crystal, space group, system, theory, remark, result, expt.
tetragonal Mn₃Nb₂Ti, "P4/mmm, No. 123", "(110)-oriented surface, 8.5 Å film", mBEEF, doubtful: it includes the strain energy of another functional's geometry, surface energy γ 2.57 J/m2, -
tetragonal HfNbSnTi, "P4mm, No. 99", "(110)-oriented surface, 4.9 Å film", r²SCAN+SOC, doubtful: it includes the strain energy of another functional's geometry, surface energy γ 1.60 J/m2, -
orthorhombic AgCd₂GaS₄, "Pmn2₁, No. 31", "Co replacing Ga (CoGa), 1 in 4", r2SCAN, -, energy of substitution 1.91 eV, -
trigonal CoC₆N₆H₃, "P3̄1m, No. 162", -, r2SCAN, -, unit-cell edge length a 6.405 angstrom; unit-cell parameter c 5.600 angstrom, "a = 6.43, c = 5.7 Å (trigonal)"
hexagonal C₂SbSnZr₄, "P6̄m2, No. 187", "(112̄0)-oriented surface, 6.7 Å film", HSE06, -, work function Φ 3.35 eV, -
rhombohedral As₈Au₃Ni, "R3̄, No. 148", -, HSE06, -, elastic stiffness constant C33 155.8 GPa; elastic stiffness constant C44 58.14 GPa; Poisson's ratio (Voigt–Reuss–Hill average) 0.307, -
cubic InNiRhZr, "F4̄3m, No. 216", -, HSE06, -, "near-Fermi-level density of states (DOS, window half-width ≈ 0.4 eV) 0.597 states/eV per atom", -
orthorhombic AuBaScTe₃, "Cmcm, No. 63", -, PBEsol, -, compression modulus 44 GPa, -
Tl4InBr5, I4/m, "(110) surface, 7.3 Å film", r²SCAN+SOC, -, calculated minimum vertical band gap 2.338 eV, -
trigonal Al₄B₇GaP₁₂, "P3m1, No. 156", middle pair, HSE06, -, unit-cell edge length a 6.890 angstrom; unit-cell parameter c 17.55 angstrom; minimum distance between the two gallium atoms 4.902 angstrom, -
tetragonal AlNaSe₂, "I4̄2d, No. 122", "(110)-oriented surface, 7.0 Å film", PBEsol+D3, doubtful: it includes the strain energy of another functional's geometry, surface energy γ 0.66 J/m2, -
orthorhombic S₄SnW, "Pmmn, No. 59", "2D sheet, 2 layers", r²SCAN+rVV10, -, cleavage energy 0.36 J/m2, -
YCu2Zn3, P6/mmm, "Au substituting for Cu, 1 in 12", HSE06, -, energy of substitution -0.65 eV, -
tetragonal Ir₄Nb₅Pd, "P4/mmm, No. 123", "(101)-oriented surface, 8.4 Å film", PET-OMAD-S (machine-learned potential), -, surface energy γ 2.71 J/m2, -
trigonal MnNi₃Zn₂, "P3̄m1, No. 164", "(101̄0)-oriented surface, 10.4 Å film", HSE06, -, "near-Fermi-level density of states (DOS, window half-width ≈ 0.2 eV) 0.209 states/eV per atom; spin polarization near the Fermi level 17.20 %; max. atomic spin moment ms 4.224 μB", -
monoclinic Ge₅Nb₄Pt₅, "C2, No. 5", -, DD-r²SCANH, -, calculated widest DOS gap near the Fermi level EF 1.174 eV; calculated energy of the lowest unoccupied state relative to the highest occupied state 1.174 eV, -
Hf3TaRu2, P4/mmm, "Na substituting for Hf (13-fold site), 1 in 12", HSE06, doubtful: this method may have relaxed the cell to another structure than the given one, "near-Fermi-level density of states (DOS, window half-width ≈ 0.4 eV) 0.249 states/eV per atom", -
MgYPd4Sn2, R-3m, -, PET-OMAD-S (machine-learned potential), -, formation enthalpy -0.79 eV atom⁻¹, -
trigonal AsHfMo, "P31m, No. 157", "Ge replacing As (GeAs) (9-fold site), 1 in 9", r2SCAN, -, unit-cell edge length a 7.094 angstrom; unit-cell parameter c 3.474 angstrom; mean distance between the dopant and its 9 nearest neighbours 2.746 angstrom; ΔV_atom/V_atom 0.171 %, -
tetragonal OS₂W, "P4/mmm, No. 123", -, SOGGA, -, cell volume per atom 20.5 A^3/atom, -
orthorhombic Al₂Ga₅N₇, "Imm2, No. 44", "As replacing N (AsN) (site 4 of 4), 14.3% As", r2SCAN, -, unit-cell edge length a 3.205 angstrom; cell length b 23.43 angstrom; unit-cell parameter c 4.581 angstrom; mean distance between the dopant and its 4 nearest neighbours 2.371 angstrom; ΔV_atom/V_atom 10.70 %, -
tetragonal NiV₈, "I4/mmm, No. 139", "(100)-oriented surface, 17.4 Å film", r2SCAN, "doubtful: the cells may be in different spin or electronic states, so their differences needn't come from the stated change", work function Φ 3.88 eV, -
monoclinic Cd₃S₃TeZn, "Pm, No. 6", -, PBEsol, -, effective mass of electrons 0.11 m0, -
orthorhombic AsGa₃In₂Sb₄, "Imm2, No. 44", -, WC, doubtful: it includes the strain energy of another functional's geometry, formation enthalpy -0.11 eV atom⁻¹, -
Fe4TiSi3, P4/mmm, "neutral Si vacancy (site 3 of 3), 32-atom cell", r2SCAN, -, average outward relaxation of the first-neighbor shell around the defect 0.018 angstrom; maximum host-atom displacement 0.071 angstrom, -
CuGa2PSeS, C2221, -, PET-OMAD-S (machine-learned potential), -, formation enthalpy -0.49 eV atom⁻¹, -
Ag5Sn, R32, -, SevenNet-0 (machine-learned potential), -, polycrystalline shear modulus in the Voigt-Reuss-Hill approximation 14.70 GPa; Young's modulus (Voigt–Reuss–Hill average) 41.46 GPa; elastic stiffness constant C11 95.64 GPa; elastic stiffness constant C12 67.84 GPa; elastic stiffness constant C13 65.91 GPa; elastic stiffness constant C33 100.6 GPa, -
monoclinic AgAl, "P2₁/m, No. 11", "(001)-oriented surface, 6.6 Å film", PBEsol, doubtful, work function Φ 4.36 eV, -
monoclinic C₃CrNTi₃, "Cm, No. 8", "neutral vacancy on the N sublattice (VN), 32-atom cell, from the pure elements", WC, doubtful: it includes the strain energy of another functional's geometry, energy of formation 2.01 eV, -
Ti2AlO5, Cmcm, "(001) surface, 19.3 Å film", HSE06, -, calculated bandgap energy 0.00 eV, -
alpha-AlH₄Na, -, -, r²SCAN+D3(BJ)-ATM, -, calculated minimum vertical band gap 5.321 eV, -
monoclinic Ga₂InTe₃, "C2/m, No. 12", -, r²SCAN+D3(BJ), -, harmonic average of the effective mass of holes over crystal directions 0.422 m0, -